Crystal  Space group  System  Method  Result
Cu2Hg2SiSe5  C2221  -  r2SCAN+rVV10  calculated band gap 0.00 eV
Y<sub>4</sub>FeAs<sub>4</sub>O  No. 166  -  r2SCAN+rVV10  magnetic moment 0.00 μB/atom
Y<sub>2</sub>ZnGeO<sub>6</sub>  No. 88  -  DFT (r2SCAN)  volume 12.5 Å³/atom
BaMoO3  R-3m  double counting: following, bands: pbesol, kelvin: 600  PBEsol+DMFT at 600 K  magnetic ions' share of the states at the poorer edge of the gap by DMFT, taken as 0 if there is no gap or a wide band sets it 0.00 %
Cs<sub>5</sub>AgS<sub>2</sub>  No. 14  (101) surface plane  DFT (r2SCAN)  surface energy 0.19 J/m2
YAl<sub>3</sub>S<sub>6</sub>  No. 130  -  r2SCAN+rVV10  magnetic moment 0.00 μB/atom
ScTiPt2  C2  -  DFT (r2SCAN)  volume 17.2 Å³/atom
CsPbAsSe<sub>3</sub>  No. 198  -  DFT (r2SCAN)  calculated band gap 1.64 eV
Ca<sub>3</sub>LaHfTa<sub>3</sub>O<sub>14</sub>  No. 166  -  hybrid DFT (HSE06)  calculated least direct gap 4.29 eV
Sr<sub>2</sub>MgAlN<sub>3</sub>  No. 14  -  DFT (r2SCAN)  density 4.28 g/cm³; energy above competing phases 18 meV/atom; cohesive energy 4.40 eV/atom
Sr<sub>2</sub>PtHg  No. 38  -  r2SCAN+rVV10  magnetic moment 0.00 μB/atom
SnGeSiS<sub>6</sub>  No. 43  -  r2SCAN+rVV10  density 3.15 g/cm³; energy above competing phases 36 meV/atom; cohesive energy 3.94 eV/atom